Computed values

Calculations on a (0 0 1)-oriented surface of tetragonal Gd2Mo3O12 in #113 (O-terminated, with Mo beneath, from the bulk band edges) with HSE06 yield an ionization energy of 9.9 eV.

With r2SCAN, we obtain for a (0 0 1)-oriented surface of tetragonal BeS in #136 (BeS-terminated, with BeS beneath, from the bulk band edges) an ionization energy of 6.5 eV.